PbS2 [Pa-3], electron carriers
functional: HSE06 with spin–orbit coupling
S (900 K, doping 1e+18 cm⁻³): -518 uV/K
S (900 K, doping 1e+19 cm⁻³): -559 uV/K
S (900 K, doping 1e+20 cm⁻³): -365 uV/K
S (900 K, doping 1e+21 cm⁻³): -174 uV/K

6H-CdI2 [P-3m1], electron carriers
functional: r2SCAN with spin–orbit coupling
S (900 K, doping 1e+18 cm⁻³): -661 uV/K
S (900 K, doping 1e+19 cm⁻³): -463 uV/K
S (900 K, doping 1e+20 cm⁻³): -268 uV/K
S (900 K, doping 1e+21 cm⁻³): -102 uV/K